Calculated properties

monoclinic HfO2 in P21/c, Mg on Hf's site next to interstitial Cu, charge +2, spin 1/2, about C1 symmetry, nucleus: O with 1 Cu at 1.81 Å, 2 Hf at 2.17 to 2.27 Å and 1 Mg at 2.23 Å, 2.71 Å from the atom with the most spin by DD-PBE0 on HSE06 geometries -> isotropic ¹⁷O hyperfine coupling a -14.9 MHz, axial ¹⁷O hyperfine coupling b (A∥ = a + 2b) -8.65 MHz, quadrupole coupling eQVzz/h of ¹⁷O -7.37 MHz, net spin on the atom (in its Voronoi cell) 0.049 electrons
α-Al2O3 in R-3c, Zr_Al-Y_Al pair, charge 0, spin 1/2, about C3 symmetry, nucleus: O with 3 Al at 1.83 to 1.98 Å and 1 Zr at 2.05 Å, 2.05 Å from the atom with the most spin, mean of 3 alike by r2SCAN on HSE06 geometries (remark: in a test radical the isotropic part was over 25% off the all-electron value) -> isotropic ¹⁷O hyperfine coupling a -2.37 MHz, axial ¹⁷O hyperfine coupling b (A∥ = a + 2b) -2.64 MHz